According to GGA-PBEsol, substitutional Hf (Cu site) at the 1/2⟨110⟩ dislocation of 60° character in cubic Cu (copper) (Fm-3m) (1/2⟨110⟩(111) slip system, dislocation line along ⟨110⟩, one defect every 7.6 Å along the dislocation) has a Hf nearest-neighbour distance in bulk of 2.57 Å and a net charge on the hafnium atom from Löwdin population analysis, in the bulk of -0.72 e.
According to GGA-PBEsol, Hf_Mo at the 1/2⟨111⟩ screw dislocation in cubic Mo (molybdenum) (Im-3m) (b = 1/2⟨111⟩, line direction ⟨111⟩, defect spacing of 8.1 Å along the line) has a Hf nearest-neighbour distance in bulk of 2.76 Å and a net charge on the hafnium atom from Löwdin population analysis, in the bulk of -0.17 e.